First-principles data

[r2SCAN meta-GGA] Ba5As3 (space group P63/mcm), (0001) surface (remark: on (0001), N next to Ba, H to As and Ba): r²SCAN barrier height ΔE‡ for dissociating adsorbed NH₃ = 0.76 eV, Ea(NH₃(g) dissociative adsorption, r2SCAN) = 0.17 eV, transition-state (TS) energy for NH₃ splitting at the r2SCAN level = 0.17 eV
[r2SCAN meta-GGA] tetragonal LaCuGeN (space group P4/nmm), (111) surface plane (remark: on (111), nearest to N): r²SCAN barrier height ΔE‡ for dissociating adsorbed NH₃ = 0.69 eV, transition-state (TS) energy for NH₃ splitting at the r2SCAN level = -0.12 eV
[r2SCAN meta-GGA] orthorhombic UFeAs (space group Pnma), (210) surface plane (remark: on (210), N next to U, H to Fe and U): r²SCAN barrier height ΔE‡ for dissociating adsorbed NH₃ = 1.13 eV, Ea(NH₃(g) dissociative adsorption, r2SCAN) = 0.20 eV, E_ads(dissociated NH₃, adjacent fragments, r2SCAN) = -0.98 eV, transition-state (TS) energy for NH₃ splitting at the r2SCAN level = 0.2 eV
[r2SCAN meta-GGA] rhombohedral CaHfN₂ (space group R3̄m), (101̄4) surface plane (remark: on (10−14), N next to Ca, H to Ca and N): r²SCAN barrier height ΔE‡ for dissociating adsorbed NH₃ = 0.33 eV, transition-state (TS) energy for NH₃ splitting at the r2SCAN level = -0.27 eV
[r2SCAN meta-GGA] orthorhombic Ba₃ZnO (space group Pnma), (100) surface plane (remark: on (100), N next to Ba, H to Ba and O): r²SCAN barrier height ΔE‡ for dissociating adsorbed NH₃ = 0.36 eV, transition-state (TS) energy for NH₃ splitting at the r2SCAN level = -0.19 eV
[r2SCAN meta-GGA] monoclinic Nd₃TaN₄ (space group C2/c), (221) surface plane (remark: on (221), N next to Nd, H to N and Nd): r²SCAN barrier height ΔE‡ for dissociating adsorbed NH₃ = 0.40 eV, transition-state (TS) energy for NH₃ splitting at the r2SCAN level = -0.33 eV
[r2SCAN meta-GGA] tetragonal HfNi₁₄Si (space group P4/mmm), (101) surface plane (remark: on the HfNi7 side of (101), N next to Hf, H to Hf and Ni): r²SCAN barrier height ΔE‡ for dissociating adsorbed NH₃ = 0.74 eV, transition-state (TS) energy for NH₃ splitting at the r2SCAN level = -0.65 eV
[r2SCAN meta-GGA] hexagonal VAs (space group P6₃/mmc), (101̄0) surface plane (remark: on (10−10), N next to V, H to As and V): r²SCAN barrier height ΔE‡ for dissociating adsorbed NH₃ = 1.02 eV, transition-state (TS) energy for NH₃ splitting at the r2SCAN level = -0.17 eV
[r2SCAN meta-GGA] rhombohedral CaHfZr₂C₂N₂ (space group R3m), (011̄8) surface plane (remark: on the first side of (01−18), nearest to Ca and N): r²SCAN barrier height ΔE‡ for dissociating adsorbed NH₃ = 0.49 eV, transition-state (TS) energy for NH₃ splitting at the r2SCAN level = -0.27 eV, E_ads(dissociated NH₃, adjacent fragments, r2SCAN) = -0.92 eV
[r2SCAN meta-GGA] tetragonal Ti₂CO (space group I4₁/amd), (100) surface plane (remark: on (100), N next to Ti, H to C and Ti): r²SCAN barrier height ΔE‡ for dissociating adsorbed NH₃ = 0.99 eV, Ea(NH₃(g) dissociative adsorption, r2SCAN) = 0.12 eV, transition-state (TS) energy for NH₃ splitting at the r2SCAN level = 0.12 eV
[r2SCAN meta-GGA] rhombohedral YSiO (space group R3̄m), (101̄4) surface plane (remark: on (10−14), N next to Y, H to O and Y): r²SCAN barrier height ΔE‡ for dissociating adsorbed NH₃ = 0.97 eV, transition-state (TS) energy for NH₃ splitting at the r2SCAN level = -0.01 eV
[r2SCAN meta-GGA] rhombohedral Mo₆Se₇ (space group R3), (101̄1) surface plane (remark: on the first side of (10−11), N next to Mo, H to Se): r²SCAN barrier height ΔE‡ for dissociating adsorbed NH₃ = 0.98 eV, transition-state (TS) energy for NH₃ splitting at the r2SCAN level = -0.43 eV, E_ads(dissociated NH₃, adjacent fragments, r2SCAN) = -1.17 eV
[r2SCAN meta-GGA] Al2TeS2 (space group I41md), (110) surface (remark: on (110), N next to Al, H to Al and S): r²SCAN barrier height ΔE‡ for dissociating adsorbed NH₃ = 1.23 eV, transition-state (TS) energy for NH₃ splitting at the r2SCAN level = -0.47 eV
[r2SCAN meta-GGA] Sc6Ge2CSe3 (space group C2/m), (131) surface (remark: on (131), N next to Sc, H to C and Sc): r²SCAN barrier height ΔE‡ for dissociating adsorbed NH₃ = 0.84 eV, transition-state (TS) energy for NH₃ splitting at the r2SCAN level = -0.26 eV
[r2SCAN meta-GGA] rhombohedral Zr₅C₃N₂ (space group R3̄m), (101̄10) surface plane (remark: on (1 0 −1 10), N next to Zr, H to C and Zr): r²SCAN barrier height ΔE‡ for dissociating adsorbed NH₃ = 0.78 eV, transition-state (TS) energy for NH₃ splitting at the r2SCAN level = -0.05 eV